Simulation summary

crystal & symmetry & system & method & remark & result \\
\hline
amorphous oxide of In and Ga in the atomic ratio 3:1 & - & O atom (neighbours Ga at 1.91 Å (which has 4 O), In at 2.18 Å (5 O), In at 2.29 Å (6 O), In at 2.36 Å (6 O); 3.76 Å from the defect) at an O vacancy (charge +2; the missing O was bonded to 2 In and 2 Ga; nearest metals In at 2.2 Å, Ga at 2.4 Å, In at 2.5 Å, Ga at 2.6 Å and Ga at 3.4 Å) & LAK ΔSCF on r²SCAN geometries & not checked against measurements; a learned potential made the glass; includes a lasting rearrangement of the glass; without the cell's charged background, about 0.2 eV higher per unit of positive charge & O 1s BE shift vs. mean O BE of the defect-free film 0.62 eV \\
amorphous oxide with a metal composition of In:Ga:Zn = 2:2:1 & - & O atom (neighbours Ga at 1.87 Å (which has 4 O), Zn at 2.03 Å (4 O), In at 2.26 Å (6 O), In at 2.61 Å (6 O)), melt-quench model no. 8, without defects & r²SCAN ΔSCF & not checked against measurements; a learned potential made the glass & O 1s BE shift vs. mean O BE of the defect-free film -0.38 eV \\
HfZrO4 & Pc & Pt on Hf's site, polar orthorhombic phase, Hf and Zr in alternate (001) planes, charge 0, atom: O with 1 Hf at 2.01 Å and 2 Zr at 2.02 to 2.13 Å, 2.9 Å from the defect & r²SCAN ΔSCF & such values missed their lab check & ΔE_B(O 1s) relative to the same site in the perfect lattice -0.59 eV; O 1s XPS chemical shift vs. the mean of all oxygen sites in the defect-free crystal -0.37 eV; initial-state O 1s binding-energy shift with respect to the corresponding site in the pristine crystal -0.59 eV; final-state term of the O 1s CLS (referenced to the equivalent site in the defect-free bulk) 0.00 eV \\
beta-Ga2O3 & C2/m & Cl dopant on an O site (Cl_O), charge +1, on the O site with 3 Ga at 1.84 to 1.94 Å, atom: O with 4 Ga at 1.89 to 2.06 Å, 2.9 Å from the defect & HSE06 ΔSCF on r²SCAN geometries & such values missed their lab check & ΔE_B(O 1s) relative to the same site in the perfect lattice 0.57 eV; O 1s XPS chemical shift vs. the mean of all oxygen sites in the defect-free crystal 0.67 eV \\
a-InGaZnO4 & - & O atom (neighbours Ga at 1.80 Å (which has 4 O), Zn at 1.91 Å (4 O), In at 2.18 Å (5 O)), melt-quench model no. 1, without defects & r²SCAN ΔSCF & not checked against measurements; a learned potential made the glass & O 1s BE shift vs. mean O BE of the defect-free film 0.13 eV \\
amorphous Al2O3 on amorphous InGaZn4O7 & - & O atom (bonded to 2 Al at 1.68 to 1.69 Å with an angle of 131°; 3.0 Å into the amorphous Al2O3 from the interface) in a stack & PBEsol ΔSCF on HSE06 geometries & atoms' shifts narrowly missed their lab check; one small model of the interface; includes this model's interface dipole & ΔBE(O 1s) vs. the amorphous InGaZn4O7 interior mean -0.78 eV; initial-state ΔBE(O 1s) vs. mean line in the a-InGaZn4O7 interior -2.13 eV; final-state contribution to the O 1s core-level shift relative to the mean line inside the amorphous InGaZn4O7 1.35 eV \\
wurtzite ZnO & P63mc & N on O's site next to Si on Zn's site, charge +1, atom: O with 1 Si at 1.69 Å and 3 Zn at 2.09 to 2.14 Å, 1.7 Å from the defect & PBEsol ΔSCF on r²SCAN geometries & such values missed their lab check & O 1s XPS chemical shift relative to the defect-free host 1.41 eV \\
amorphous Ga-Zn oxide (Ga:Zn = 1:2) & - & O atom (of a hydroxyl; neighbours Zn at 1.93 Å (which has 4 O), Zn at 2.00 Å (4 O); H at 0.973 Å; 0.97 Å from the defect) at interstitial H (charge -1; as a hydroxyl; nearest metals Zn at 2.5 Å, Zn at 2.7 Å, Zn at 2.8 Å, Ga at 2.9 Å and Ga at 3.0 Å) & LAK ΔSCF on r²SCAN geometries & a learned potential made the glass; it may ionize in a larger cell; metals trap two of the electrons, and in HSE06 such forms are almost never as stable as charge +1; without the cell's charged background, about 0.2 eV higher per unit of positive charge & O 1s BE shift vs. mean O BE of the defect-free film 0.61 eV \\
4H-SiC(0001) with a full monolayer of hydrogen atop the surface silicon atoms & - & O atom (in H3O4Ru; bonded to Ru) of reacted RuO4 (split into ORu (on C and Si) and 3 × OH (with H from the slab, on Si)), adsorbate coverage of 1.02 per nm² & HSE06 ΔSCF on r²SCAN+rVV10 geometries & not checked against measurements; other products may be lower & O 1s XPS chemical shift referenced to the O atom bonded to Ru in the free RuO4 molecule -5.45 eV \\
amorphous In-Ga-Zn oxide (In:Ga:Zn = 1:1:2) & - & O atom (neighbours Ga at 1.87 Å (which has 4 O), In at 2.09 Å (6 O), Zn at 2.12 Å (4 O), In at 2.29 Å (6 O); 3.66 Å from the defect) at interstitial H (charge -1; as H on metal; nearest metals Ga at 1.6 Å, Zn at 2.1 Å, Ga at 2.6 Å, Zn at 2.7 Å and Ga at 3.1 Å) & r²SCAN ΔSCF & not checked against measurements; a learned potential made the glass; usually not the lowest form at this charge; without the cell's charged background, about 0.2 eV higher per unit of positive charge & O 1s BE shift vs. mean O BE of the defect-free film -0.05 eV \\
amorphous oxide with a metal composition of In:Ga:Zn = 1:2:1 & - & O atom (neighbours Ga at 1.85 Å (which has 4 O), Ga at 1.97 Å (5 O), In at 2.10 Å (5 O)), melt-quench model no. 2, without defects & HSE06 ΔSCF on r²SCAN geometries & not checked against measurements; a learned potential made the glass & O 1s BE shift vs. mean O BE of the defect-free film 0.29 eV \\
amorphous Al2O3 on SnO(001) & - & O atom (bonded to 4 Al at 1.79 to 2.17 Å; 5.7 Å into the amorphous Al2O3 from the interface) in a stack & PBEsol ΔSCF on HSE06+D3(BJ) geometries & atoms' shifts narrowly missed their lab check; one small model of the interface; includes this model's interface dipole & O 1s chemical shift from the average binding energy in the bulk-like region of the SnO 1.78 eV; initial-state ΔBE(O 1s) vs. mean line in the SnO interior -0.03 eV; O 1s binding-energy shift due to final-state effects (reference: average line inside the SnO) 1.81 eV \\